Simulation summary

Calculations on an N atom (in C12H34N4Zr; bonded to H, 2 C and Zr) of reacted Zr(NEtMe)4 (turned into C12H34N4Zr (with H2 from the slab, on O)) on a-SiO2 functionalized with OH at 4.1 groups/nm² (adsorbate coverage of 0.69 per nm²) with r2SCAN ΔSCF on r2SCAN+rVV10 geometries (remark: not checked against measurements; one small patch, and a learned potential made the glass; the surface is metastable, as it has a lower form; other products may be lower) yield a N 1s binding energy minus that of N bonded to 2 C and Zr in gas-phase Zr(NEtMe)4 of 3.38 eV, an initial-state part of the N 1s shift (relative to N bonded to 2 C and Zr in gaseous Zr(NEtMe)4) of 3.20 eV and a final-state (screening) part of the N 1s shift (relative to N bonded to 2 C and Zr in gaseous Zr(NEtMe)4) of 0.18 eV.
Calculations on an N atom (bonded to 2 C and Hf, and to Ru of the surface) of intact adsorbed HfCp(NMe2)3 on (0001) face of ruthenium with 25% of its hcp hollows filled by oxygen in a 2×2 superstructure (adsorbate coverage of 0.99 per nm²) with RPBE ΔSCF on r2SCAN+rVV10 geometries (remark: not checked against measurements) yield a ΔBE(N 1s) vs. N bonded to 2 C and Hf in HfCp(NMe2)3(g) (adsorbate-free surface work function added) of 0.20 eV.
Calculations on Al incorporated on the Si sublattice adjacent to an interstitial H atom in sinoite (Si2N2O) (charge 0, atom: N with 1 H at 1.03 Å, 2 Si at 1.78 to 1.79 Å and 1 Al at 1.96 Å, 1.0 Å from the defect) with PBEsol ΔSCF on r2SCAN geometries (remark: such values missed their lab check) yield a N 1s binding energy shift with respect to the pristine bulk of 1.69 eV.
Calculations on an N atom (in C6H18HfN3; bonded to 2 C and Hf, and to Hf of the surface) of the adsorbed product of the step N-H* + Hf(NMe2)4 → N-Hf(NMe2)3* + HNMe2 on monoclinic HfO2(001) after amination, with bridge-bonded NH2 at 3.8 nm⁻² and bridge-bonded OH at 3.8 nm⁻² (adsorbate coverage of 0.95 per nm²) with PBEsol ΔSCF on r2SCAN+rVV10 geometries (remark: not checked against measurements; the surface is metastable, as it has a lower form; the product may have lower forms) yield a ΔEB(N 1s) vs. N bonded to 2 C and 1 Hf in Hf(NMe2)4(g) of -0.78 eV.
Calculations on C on N's site next to C on N's site in beta-Si3N4 (P63/m) (charge 0, on the N site with 3 Si at 1.73 Å, atom: N with 3 Si at 1.70 to 1.72 Å, 2.8 Å from the defect) with r2SCAN ΔSCF (remark: such values missed their lab check) yield a ΔEB(N 1s) relative to the same site in the perfect lattice of -0.32 eV, a N 1s XPS chemical shift vs. the mean of all nitrogen sites in the defect-free crystal of -0.22 eV, an initial-state contribution to the N 1s core-level shift relative to the same site in the perfect crystal of -0.35 eV and a final-state contribution to the N 1s core-level shift relative to the same site in the perfect crystal of 0.03 eV.
With PBEsol ΔSCF on r2SCAN+rVV10 geometries, we obtain for an N atom (in C6H18HfN3; bonded to 2 C and Hf; one of 2 alike) of reacted Hf(NMe2)4 (split into C6H18HfN3 (on Mo and O) and C2H6N (on Mo)) on Mo(110) slab with a p(2×1) array of O adatoms in threefold-coordinated hollows (½ monolayer) (adsorbate coverage of 0.89 per nm²) (remark: not checked against measurements; other products may be lower; the hole is probably overscreened in this small cell) a N 1s XPS chemical shift vs. N bonded to 2 C and Hf in tetrakis(dimethylamido)hafnium vapor with the work function of the adsorbate-free surface added of 0.11 eV.
Calculations on In incorporated on the Al sublattice in AlN (charge 0, atom: N with 3 Al at 1.86 to 1.88 Å and 1 In at 2.09 Å, 2.1 Å from the defect) with HSE06 ΔSCF on r2SCAN geometries (remark: such values missed their lab check) yield a N 1s binding energy shift with respect to the pristine bulk of -0.13 eV.
With PBEsol ΔSCF on r2SCAN geometries, we obtain for a C substitutional adjacent to an interstitial N atom in Si (charge -1, atom: N with 2 Si at 1.63 to 1.65 Å, part of the defect) (remark: such values missed their lab check; one k-point can split like atoms by about 0.3 eV) a N 1s core-level shift with respect to N_Si in the -1 charge state of -2.11 eV.